Computed values

a-InGaZnO₄ cooled at a rate of 3 × 10¹² K/s, O atom (bonded to 2 In and 1 Zn; to 2 In and 2 Zn without the defect; 3.19 Å from the defect) at an O vacancy (charge +2; the missing O was bonded to 1 In, 1 Ga and 1 Zn; nearest metals Ga at 2.2 Å, In at 2.3 Å, Zn at 2.3 Å, Zn at 2.7 Å and Zn at 3.2 Å) by r²SCAN (remark: not checked against measurements; a learned potential made the glass; without the cell's charged background, about 0.2 eV higher per unit of positive charge; with the core hole its sign may differ) → initial-state contribution to the O 1s binding energy shift from the average over O atoms in the defect-free film -0.43 eV, defect-induced initial-state shift in the O 1s binding energy of the same atom -0.26 eV